Calculated properties

crystal  symmetry  system  theory  remark  result
Ru  P63/mmc  free-standing 2.35 nm thick (10-10) film, 20 atomic layers, both faces Ru-terminated and cut 0.78 Å above the next layer  PBEsol on rescaled r2SCAN geometries  this method missed its lab check on elements' work functions  WF 4.90 eV
vacant O site in low-density amorphous InGaZnO4 (mass density 5.53 g/cm³)  -  168-atom sample no. 6, Fermi level at the conduction band minimum, against ½O2  HISS  a learned potential made the glass; not checked against measurements  formation plus migration energy for long-range diffusion, from the lowest-energy site, charge state +2 4.98 eV
H–Si(100)(2×1) with one Si–H bond per dimer atom  -  band of the antisymmetric C-H stretch of CH3 bonded to N (the higher in wavenumber of 2 such; one mode per cell) at the reacting site after the step Si-H* + Hf(NEtMe)4 → Si-Hf(NEtMe)3* + HNEtMe, 1.2 nm² cell  PBEsol  not checked against measurements; the product may have lower forms; rough, from few k-points  per-cell infrared absorption intensity summed over x and y in the surface plane 20 km/mol
the reaction Al(CH3CH(CH2)CH3)3* → Al(CH3CH(CH2)CH3)2* + CH3CH(CH2)CH3* on Al/Ni-terminated NiAl(110) precovered with 1.8 (Cp) per nm²  -  1.64 nm² cell  optB88-vdW//rev-vdW-DF2  the same calculation in rev-vdW-DF2 missed its lab check on clean surfaces' barriers; the saddle has no imaginary mode on a rigid slab; getting through the layer probably has a higher barrier; it binds differently on the clean surface  transition-state energy relative to that on the clean surface, both referenced to the gas phase 0.01 eV
Ge  -  O_Ge center, at the measured lattice, charge -2, Cs symmetry, atom: the defect's O, with 2 Ge as neighbours  r2SCAN  -  largest principal self-force constant with all other atoms frozen 25.1 eV/Å²; on-site force constant along the intermediate principal axis (all other atoms fixed) 3.03 eV/Å²; smallest eigenvalue of the on-site force-constant matrix with all other atoms held fixed 1.00 eV/Å²
bixbyite In2O3  Ia-3  As on O's site, charge +1, As relaxed off the site, no free-carrier scattering, 1e20 defects/cm³  HSE06 (partly with r2SCAN force constants) + T-matrix and Boltzmann transport  the same calculation in r2SCAN missed its lab check on dopants that give free carriers; the defect's scattering is probably a little low  κ_L reduction at 300 K 26 %; increase in inverse thermal conductivity at 300 K 27 m K/kW
OH-terminated amorphous HfO2 (6.7 OH nm⁻²)  -  reaction O-H* + HfI4 → O-HfI3* + HI at a full inhibitor layer of butanethiol (bound by BuSH + OH* → C4H9S* + H2O; 3.3 per nm²), 1.19 nm² cell, gas at 10 Pa  transition-state theory on ωB97M-V//r2SCAN+rVV10  not checked against measurements; one patch of a glass that a learned potential made; with estimated vibrations  log10 of the first-order rate constant for reaction of the adsorbed species, in s⁻¹, at 250 °C -1.6
wurtzite ZnO co-doped with Li (8.33% of cation sites) and Sc (8.33% of cation sites)  -  stress-free, one quasi-random Zn40Li4Sc4O48 cell  r2SCAN+rVV10  not checked against measurements  square of the thickness-mode electromechanical coupling factor k_t 11.4 %
amorphous GeSe2  -  reaction Se-Se + HF → Se-F + H-Se of one molecule with one Se-Se bond, at one 2.36 Å bond picked as typical, with the attacked Se bonded to 1 Se and 1 Ge, and the leaving Se to 1 Ge and 1 Se at an angle of 98° to the bond  r2SCAN+rVV10  barely checked against measurements; a learned potential made the glass; probably about 0.2 eV too low, to judge by coupled cluster on molecules; the attacked bond doesn't fully break; a higher saddle may lie on the way  reaction barrier measured from the free molecule and the empty glass 1.91 eV; reaction barrier measured from the molecule's most stable state beside the bond 2.31 eV
MgO  -  S_O center, net spin 0 μB at charge +4 and 1 μB at charge +3  HSE06  one charge is never the lowest (negative U); an unsure charge correction; such energies were too low in their lab check  vertical PL energy, conduction band electron captured by the defect at q = +4 2.23 eV; vertical photoionization energy for hole emission from charge state +4 4.31 eV
α-cristobalite SiO2(101) surface with 4.9 single silanol groups per nm²  -  surface O atom (bonded to H and Si, and to Ga of the adsorbate; donating an H bond to O; level with the adsorbate-free surface's top heavy atom) beside the adsorbed product of the step O-GaMe2* + O3 → O-GaMe(CH2-OOOH)* (earlier: GaMe3 binds at O-H and loses Me as CH4), coverage 0.61 per nm²  r2SCAN+rVV10  the product may have lower forms  bond length d(O-H) 0.97 Å; bond length d(O-Si) 1.67 Å; surface–adsorbate O–Ga bond length 2.26 Å; H-to-acceptor separation in the H bond donated to oxygen 2.30 Å
gas-phase dissociative electron attachment e⁻ + RhCp(NH3) → Rh(NH3) + Cp⁻  -  -  r2SCAN-D4//ωB97X-D3(BJ)  not checked against measurements  thermodynamic threshold energy at 0 K 1.82 eV
Ge diffusion in fcc Cu (bulk)  -  -  PBEsol  the same calculation in r2SCAN missed its lab check  E(substitutional Ge) − E(most stable Ge state there) 0.00 eV; energy difference between the substitutional Ge–vacancy pair on Cu sites and the most stable state of Ge there 1.05 eV
layered hexagonal (held flat) ZnO with Mg on 50% of the cation sites  -  clamped to the wurtzite phase's (0001) plane at +2% biaxial strain, one quasi-random Zn24Mg24O48 cell  LDA  not checked against measurements  ΔE relative to the wurtzite film 71.1 meV per formula unit
bare W(110)  -  reaction HfCp(NMe2)3 → C11H22HfN3* + H* (by C-H scission; HfCp(NMe2)3 = (cyclopentadienyl)tris(dimethylamido)hafnium) at a full inhibitor layer of (dimethylamino)trimethylsilane (bound by SiMe3(NMe2) → SiC5H14N* + ½ H2; 2.0 per nm²), 1.48 nm² cell, gas at 10 Pa  transition-state theory on optB88-vdW//r2SCAN+rVV10  not checked against measurements; the inhibitors move aside, over an unknown barrier; with estimated vibrations  Arrhenius activation energy of the reaction from the adsorbed state at 250 °C 1.18 eV; log10 of the first-order rate constant for reaction of the adsorbed species, in s⁻¹, at 250 °C -3.1; lg(k_rev/s⁻¹), T = 250 °C 4.1; log10 of the reactive sticking probability at 250 °C -14.6
O vacancy in the near-interface region of crystalline monoclinic ZrO2(001) on amorphous SiO2  -  1.5 Å into the monoclinic ZrO2 from interface 1, at a site bonded to 3 Zr  HSE06  one site in one model; this method missed its lab check  91Zr isotropic hyperfine interaction at the main spin-bearing atom, charge state -1 61.8 MHz
amorphous mixed oxide of indium, gallium and zinc in the atomic proportions 1:1:2  -  In atom (with a share of the trapped electrons; neighbours O at 2.09, 2.12 and 2.15 Å; nearest metal Zn at 2.65 Å; 2.56 Å from the defect) at interstitial H (charge -1; as a hydroxyl; nearest metals In at 2.5 Å, In at 2.6 Å, Zn at 2.6 Å, Zn at 2.8 Å and In at 2.9 Å)  r2SCAN ΔSCF  not checked against measurements; a learned potential made the glass; metals trap two of the electrons, and in HSE06 such forms are almost never as stable as charge +1; without the cell's charged background, about 0.2 eV higher per unit of positive charge  In 3d core-level binding energy shift relative to the In average in the defect-free film -0.47 eV
Ti-alloyed polar Pca2₁ HfO2 with Ti on 6.25% of cation sites  -  (111) film at 0% biaxial strain, one quasi-random Hf30Ti2O64 cell, uniform polarization reversal through the tetragonal structure  PBEsol  not checked against measurements; the tetragonal structure is distorted  activation barrier for ferroelectric switching 74.7 meV per formula unit; energy of the switched state relative to the initial state, with the dopant sites unchanged 1.9 meV per formula unit; P_s = ΔP/2 along the c axis 54.6 μC/cm²
regular O atom near the a-HfO2/a-InGaZnO4 interface  -  6.4 Å into the amorphous InGaZnO4 from interface 1, total charge +1, reaction: O-H → H on another O, sought towards the channel's middle  r2SCAN  one path at one site in one model; not checked against measurements  barrier height for the reverse reaction 0.35 eV
gas-phase dissociative ionization e⁻ + ZnMe(SiH3) → Zn(SiH3) + CH3⁺ + 2 e⁻  -  -  PBE0-D3(BJ)//ωB97X-D3(BJ)  not checked against measurements  thermodynamic threshold energy at 0 K 12.90 eV
amorphous Si3N4 with 4.3×10¹⁴ cm⁻² NH2 and 4.3×10¹⁴ cm⁻² NH  -  reaction EtOH → OEt* + H* (by O-H scission, opening one of the surface's Si-N bonds; EtOH = ethanol), 1.16 nm² cell, gas at 10 Pa  transition-state theory on optB88-vdW//r2SCAN+rVV10  r2SCAN+rVV10 missed its lab check on sticking probabilities; its edge-sharing tetrahedra may be unusually reactive; one patch of a glass that a learned potential made; the product can fall back, so it assumes a further step that takes 1 s; the slab has a lower form  log10 of the site-normalized net reaction rate in s⁻¹ at 150 °C, with competing channels neglected -5.2; log10 of the site-normalized net reaction rate in s⁻¹ at 250 °C, with competing channels neglected -4.3; log10 of the site-normalized net reaction rate in s⁻¹ at 350 °C, with competing channels neglected -4.8; log10 of the site-normalized net reaction rate in s⁻¹ at 450 °C, with competing channels neglected -5.8
loss of NH2 from GeCl2(NH2)2 to give GeCl2(NH2) in the gas phase  -  -  r2SCAN-D4//ωB97X-D3(BJ)  not checked against measurements  bond dissociation energy (BDE) at 0 K 3.33 eV
Si–N scission reaction between F⁻ and a water-solvated silicon nitride cluster (Si(OH)3-NH2)  -  no further explicit waters, etchant at 1 mol/L, associative path  PBE0-D3(BJ)/SMD//B3LYP-D4  this method missed its lab check; with so few waters the separated reactants lie too high, so the etchant seems too reactive; ωB97M-V's Si-N barriers are far below those from measured etch rates  ΔG‡ at 25 °C (maximum rise in G from the reactants or any prior minimum) 60.6 kJ mol⁻¹; log10 of the per-bond transition state theory rate in s⁻¹ at 25 °C in 1 M etchant 2.2
restructured bare (010)-oriented beta-Ga2O3 surface after exchanging 5.1 × 10¹⁴ O atoms/cm² for 2 Cl apiece  -  removal of one surface atom as GaCl3(g), 1.37 nm² cell  HSE06//r2SCAN+rVV10  not checked against measurements; a rebuilt layer, which a real surface needn't reach; an upper bound  E_removal (easiest site found, any ligands from the surface) 1.19 eV